Crystal  Symmetry  Case  Theory  Remark  Marcus capture barrier (electron capture at charge +2) [eV]  Classical capture barrier from the configuration-coordinate curves (hole capture at charge +1) [eV]  Marcus capture barrier (hole capture at charge +1) [eV]
4H-SiC  P63mc  Mg on Si's site next to Si on C's site, on the quasi-cubic site of C and the quasi-cubic site of Si, net spin 2 μB at charge +2 and 1 μB at charge +1, in a metastable form at charge +1  DD-r2SCAN  one charge is never the lowest (negative U); it has rearranged away from the named sites; such barriers missed their lab check, and real ones can be far lower  0.59  2.23  2.25